Simulation summary

We ran HSE06 on the (11-20) surface of Pt2PdNi3 [P3m1] (8.0 Å film) (remark: doubtful) and found that its work function is 4.5 eV.

When a slab model of the (100) surface of HfPt$_{2}$Cu (about 8 Å thick ({110} on the underlying tetragonal axes), with Li for the outermost Cu) is calculated with HSE06, the work function is 4.2 eV.

When the (110) surface of RuZn4 [I4/m] (8.8 Å film) is calculated with rev-vdW-DF2, the work function is 3.6 eV.

We ran r²SCAN+rVV10 on the (010) surface plane of Zr$_{2}$Co$_{2}$Al [Immm] (15.6 Å film) and found that its work function is 4.3 eV.